Relaxed structures from a DFT study of Ni on Mg's site in MgO (Fm-3m)

They can include metastable forms and reference structures, such as a clean host or a free molecule. Learned potentials proposed many of the starting structures, and made any amorphous part.

A periodic cell (Mg79NiO80, net moment 2 μB), relaxed in HSE06:
160
Lattice="4.2038 8.4076 -8.4076 8.4076 8.4076 4.2038 8.4076 -8.4076 4.2038" pbc="T T T"
Mg 4.204 6.311 -6.312
O 6.304 6.307 -6.309
Mg 6.301 8.408 -6.312
O 8.408 2.101 -4.205
Mg 10.515 2.097 -4.205
O 2.102 4.204 -4.205
Mg 4.204 4.205 -4.206
O 6.306 4.204 -4.205
Mg 8.409 4.203 -4.205
O 10.511 4.204 -4.205
O 4.204 6.307 -4.205
Mg 6.305 6.306 -4.206
O 8.407 6.306 -4.206
Mg 10.509 6.306 -4.205
O 6.305 8.408 -4.205
Mg 8.407 8.408 -4.207
O 10.51 8.408 -4.205
O 8.407 10.51 -4.206
Mg 10.509 10.509 -4.205
O 10.511 12.612 -4.205
Mg 6.306 0 -2.103
O 8.409 0 -2.104
Mg 10.516 0 -2.108
O 12.612 0 -2.095
O 2.101 2.1 -2.101
Mg 4.203 2.102 -2.102
O 6.306 2.102 -2.103
Mg 8.409 2.102 -2.104
O 10.512 2.1 -2.105
Mg 12.612 2.097 -2.108
O 14.712 2.1 -2.105
O 4.204 4.204 -2.103
Mg 6.306 4.204 -2.103
O 8.409 4.204 -2.103
Mg 10.511 4.203 -2.104
O 12.612 4.204 -2.104
Mg 14.713 4.203 -2.104
O 6.306 6.306 -2.103
Mg 8.408 6.305 -2.104
O 10.51 6.306 -2.103
Mg 12.611 6.306 -2.102
O 14.713 6.306 -2.103
Mg 6.306 8.408 -2.103
O 8.408 8.408 -2.105
Mg 10.51 8.408 -2.104
O 12.611 8.408 -2.103
Mg 14.713 8.408 -2.103
Mg 8.408 10.511 -2.104
O 10.51 10.51 -2.103
Mg 12.611 10.509 -2.102
O 14.713 10.509 -2.103
Mg 10.511 12.612 -2.104
O 12.612 12.612 -2.104
Mg 14.713 12.612 -2.104
Mg 6.307 -2.103 -0.001
O 8.409 -2.102 -0.002
Mg 10.511 -2.101 -0.002
Ni 0.001 0 -0.001
O 2.11 0 -0.001
Mg 4.212 0 -0.001
O 6.308 0 -0.001
Mg 8.41 0 -0.003
O 10.511 0 -0.001
Mg 12.612 0 0.006
Mg 2.097 2.097 -0.001
O 4.204 2.101 -0.001
Mg 6.307 2.103 -0.001
O 8.409 2.102 -0.002
Mg 10.511 2.102 -0.002
O 12.612 2.101 -0.001
Mg 14.713 2.102 -0.002
Mg 4.204 4.203 -0.001
O 6.307 4.204 -0.001
Mg 8.409 4.205 0
O 10.51 4.204 -0.001
Mg 12.611 4.203 -0.002
O 14.714 4.204 -0.002
Mg 16.816 4.205 -0.002
Mg 6.307 6.306 0
O 8.408 6.307 -0.001
Mg 10.509 6.306 0
O 12.611 6.306 0
Mg 14.713 6.305 -0.001
O 16.816 6.307 -0.001
Mg 18.923 6.311 -0.001
Mg 8.408 8.408 -0.008
O 10.509 8.408 -0.001
Mg 12.61 8.408 0
O 14.712 8.408 -0.001
Mg 16.808 8.408 -0.001
O 18.91 8.408 -0.001
Mg 10.509 10.509 0
O 12.611 10.51 0
Mg 14.713 10.511 -0.001
O 4.204 -4.204 2.101
Mg 6.307 -4.204 2.101
O 8.408 -4.204 2.102
Mg 10.509 -4.204 2.102
Mg 4.204 -2.101 2.1
O 6.307 -2.102 2.1
Mg 8.409 -2.101 2.1
O 10.51 -2.102 2.101
Mg 12.612 -2.103 2.102
O 4.204 0 2.1
Mg 6.307 0 2.101
O 8.409 0 2.1
Mg 10.51 0 2.102
O 12.612 0 2.103
Mg 4.204 2.102 2.1
O 6.307 2.102 2.1
Mg 8.409 2.102 2.1
O 10.51 2.102 2.101
Mg 12.612 2.103 2.102
O 14.714 2.102 2.101
O 4.204 4.204 2.101
Mg 6.307 4.205 2.102
O 8.408 4.204 2.102
Mg 10.509 4.205 2.102
O 12.611 4.204 2.101
Mg 14.714 4.204 2.101
O 16.816 4.204 2.101
O 6.308 6.307 2.103
Mg 8.408 6.311 2.106
O 10.508 6.307 2.103
Mg 12.611 6.306 2.102
O 14.714 6.306 2.101
Mg 16.817 6.306 2.1
O 18.919 6.307 2.099
O 8.408 8.408 2.093
Mg 10.505 8.408 2.106
O 12.611 8.408 2.102
O 8.408 -6.298 4.203
Mg 8.408 -4.196 4.203
O 10.509 -4.204 4.203
O 8.408 -2.1 4.203
Mg 10.511 -2.101 4.203
O 12.613 -2.102 4.204
Mg 8.408 0 4.203
O 10.51 0 4.203
Mg 12.613 0 4.205
O 14.715 0 4.203
O 8.408 2.101 4.203
Mg 10.511 2.102 4.203
O 12.613 2.102 4.204
Mg 14.715 2.102 4.204
O 16.816 2.101 4.203
Mg 8.408 4.196 4.203
O 10.509 4.204 4.203
Mg 12.611 4.205 4.203
O 14.714 4.204 4.203
Mg 16.816 4.203 4.203
O 8.408 6.298 4.203
Mg 10.505 6.311 4.203
O 12.612 6.307 4.203
Mg 12.613 -2.101 6.306
O 12.612 0 6.306
Mg 14.719 0 6.31
Mg 12.613 2.102 6.306
O 14.716 2.1 6.307
Mg 16.816 2.097 6.31
